Simulation summary

According to HSE06 + SOC, the interface of AlSb0.25As0.75 with GaSb0.4375As0.5625 on GaSb0.4375As0.5625(001) has a ΔE_c (second layer relative to the first layer) of -0.211 eV, a ΔE_v (first layer relative to the second layer) of -0.575 eV, a theoretical band gap E_g of the first layer of 1.544 eV and a theoretical band gap E_g of the second layer of 0.758 eV.

At the r²SCAN+rVV10 with HSE06 band edges level, hexagonal MoS2(0001) covered by Ga2AsP(112) [zincblende (110)] shows a ΔE_v (film relative to the substrate) of 0.23 eV and a ΔE_c (film relative to the substrate) of 0.54 eV.

At the r²SCAN+rVV10 level, the YScO3(100)/Rh(110) interface (remark: this method missed its lab check) shows a film electronic permittivity (out-of-plane) of 4.43.

At the r²SCAN+rVV10 with HSE06 band edges level, LaOF(100) covered by Ag2SeO4(011) shows a ΔE_v (film relative to the substrate) of 1.11 eV and a ΔE_c (film relative to the substrate) of -3.24 eV.

At the a dielectric-dependent hybrid + SOC level, the interface of PbGeO3 with LaAlO3 on PbGeO3(001) (remark: this method failed a lab check: barrier for electrons) shows a ΔE_c (second layer relative to the first layer) of 3.899 eV.

At the r²SCAN+rVV10 level, the ZnSnSb2(110)/YBO3(100) interface shows a W_sep of 0.74 J/m², a minimum atom–atom distance between film and substrate of 2.03 Å and a dipole-induced potential shift at the interface of 1.64 eV.

At the r²SCAN+rVV10 level, the NiGe(101)/NbP(103) interface shows a W_sep of 2.98 J/m², a minimum atom–atom distance between film and substrate of 2.16 Å and a Φ(film) − Φ(substrate) of -0.26 eV.

According to DFT (r2SCAN), Ir2Si/Ge(111) has an interface energy E_int of 0.88 J/m².